First-principles data

- ordered Sn2SiTe0.25Se1.25S2.5 (P1, No. 1): r2SCAN net moment 0.0 μB per atom
- Cs2N4ReSm (Pmn21, No. 31): r2SCAN (remark: 4f moments left out) net moment 0.0 μB per atom
- Al2TiO5 (Cc): HSE06 net moment 0.0 μB per atom
- KH (Fm-3m): r2SCAN net moment 0.0 μB per atom
- Zn2Ni3O8 (R-3m): r²SCAN+U net moment 0.0 μB per atom
- chalcopyrite cadmium germanium diarsenide: r²SCAN+rVV10 net moment 0.0 μB per atom
- BMnNbO5 (P-1, No. 2): r²SCAN+U net moment 0.0 μB per atom
- InTa2Nb6S24 (C2/m): vdW-DF-cx net moment 0.0 μB per atom